{"compound": "BaCuScSe3", "space_group": "P21/m", "method": "DFT-PBEsol", "remark": "doubtful: the gap is so narrow that the bands may be inverted", "average electron effective mass [m0]": 0.50}
{"compound": "TlPN2", "space_group": "Fd-3m", "method": "rVV10", "average electron effective mass [m0]": 0.25}
{"compound": "barium strontium chloride (Ba2SrCl6)", "space_group": "P-62m", "method": "DFT-PBEsol", "average electron effective mass [m0]": 0.58}
{"compound": "Ag2CuGaF6", "space_group": "C2/m", "method": "DFT-PBEsol", "remark": "doubtful: two programs disagree under PBEsol", "average electron effective mass [m0]": 0.89}
{"compound": "TiSr2GeO6", "space_group": "Fm-3m", "method": "DFT-PBEsol", "remark": "doubtful", "average electron effective mass [m0]": 1.46}
{"compound": "MnCaBrCl5", "space_group": "P1", "method": "rVV10", "average electron effective mass [m0]": 1.32}
{"compound": "cadmium zinc oxide (CdZn4O5)", "space_group": "R3m", "method": "TPSS", "remark": "doubtful: the gap is so narrow that the bands may be inverted", "average electron effective mass [m0]": 0.07}
{"compound": "KPSSe2", "space_group": "Immm", "method": "DFT (r2SCAN)", "remark": "doubtful", "average electron effective mass [m0]": 0.63}
{"compound": "K2MgGeS4", "space_group": "I-42m", "method": "DFT (r2SCAN)", "average electron effective mass [m0]": 0.74}
{"compound": "cesium gold telluride (CsAu3Te2)", "space_group": "P-3m1", "method": "rMS-RPBEl", "average electron effective mass [m0]": 0.51}
{"compound": "TlCu2InCl6", "space_group": "R-3", "method": "WC", "average electron effective mass [m0]": 0.44}
{"compound": "Al2B4AsP5", "space_group": "Cm", "method": "r2SCAN+rVV10", "remark": "doubtful", "average electron effective mass [m0]": 0.38}